At the r2SCAN level, the (110) surface of VNi2P3 in Pmc21 (no spin) shows a surface energy of 1.13 J/m2. According to r2SCAN+rVV10, the (01-12) surface of SnGe7Te8 in R3m has a surface energy of 0.39 J/m2. At the r2SCAN level, Al8Mn4Th in I4/mmm, #139 shows a spectral bandwidth of optical hyperbolicity of 0.00 eV, a C* value in CIELAB colour space of 0.0, a CIELAB L* of 79, an a* (CIE 1976 L*a*b*) of 0.00, a b* value of 0.0 and a lowest plasma energy ħω_p over all polarisations of 2.44 eV. At the r2SCAN, with independent particles level, ZnAg3Sc4 in P4/mmm, #123 shows an imaginary refractive index k of the film at 193 nm of 2.35 and an optical constant n of the film at a wavelength of 193 nm of 1.89. According to r2SCAN+rVV10 with independent particles and G0W0's gap, where absorption reaches 1 per μm, CdHg2MgTe4 in I-42m, #121 has an E(α = 1 μm⁻¹) of 1.32 eV. According to r2SCAN+U, Ni4LiO8 in C2/m, #12 has a modulus of elasticity in shear of 46 GPa and a Young's modulus of 115 GPa. At the an index that was given by hand level, Co4Zr3Ge2Si2 in Immm, #71 (gap: HSE06) (remark: with an index that was given by hand) shows a reticle-induced offset in best focus between two pitches of 11.6 nm, a thickness needed to block 193 nm light to OD 3 of 49 nm, a contrast of the reticle's dense line/space pattern of 92.1 %, an optical constant n of the film at a wavelength of 193 nm of 1.20 and an imaginary refractive index k of the film at 193 nm of 2.28. According to phonons at Γ and the response to a field (r2SCAN+rVV10), chalcopyrite BeGeP2 has a low-frequency dielectric constant used as input to AMSET of 10.7 and an effective polar optical phonon energy ħω_po of 47 meV.